Formula & Symmetry & Case & Theory & Remark & Result \\
\hline
Nb3TiS6 & P6_322 & - & r2SCAN meta-GGA & the magnetic order is undecided & largest atomic moment 0.78 μB; magnetisation 0.06 T; size of the spin polarisation at Fermi level 74 %; lead of parallel spins over the best other order 2 meV per magnetic atom \\
InPd2Dy2 & P4/mbm & (211) face & r2SCAN meta-GGA & - & work function 3.57 eV \\
PtY6S5 & C2/m & (11-1) face & r2SCAN meta-GGA & - & work function 2.44 eV \\
Bi10Te3 & R-3m & - & Boltzmann equation in r²SCAN+D4 & - & share of the lattice thermal conductivity that is tunnelling between modes at 300 K by the Boltzmann equation in r2SCAN 8.01 %; mean width of the phonons, as a share of their frequency, in r2SCAN with dispersion forces at 300 K 1.4 % \\
HfAs2 (hafnium diarsenide) & Pnma & (210) face & r²SCAN+rVV10 & - & work function 4.64 eV \\
Cd2Na & P6/mmm & (10-11) face & r²SCAN+rVV10 & - & surface energy 0.54 J/m2 \\
Be2CaN2 & I4/mcm & - & rev-vdW-DF2 & - & formation energy -1.25 eV/atom \\
K6ZnSe4 & P63mc & - & r2SCAN meta-GGA & - & magnetic moment 0.00 μB/atom \\
PtScGe & Pnma & (100) face & r2SCAN meta-GGA & - & surface energy 1.51 J/m2 \\
Pb3Pa & Pm-3m & - & r2SCAN meta-GGA & - & magnetic moment 0.00 μB/atom \\
TaSr2Na3O6 & C2/m & - & PBE0 & - & static dielectric constant 13.5 \\
CdPo (cadmium polonide) & F-43m & - & Boltzmann equation in r²SCAN & without scattering by electrons & ratio of the best direction's lattice thermal conductivity to the worst's at 300 K by the Boltzmann equation in r2SCAN 1.00; lattice thermal conductivity in its worst direction at 300 K by the Boltzmann equation in r2SCAN 3.71 W/(m K); mean lattice thermal conductivity in r2SCAN at 300 K 4 W/(m K) \\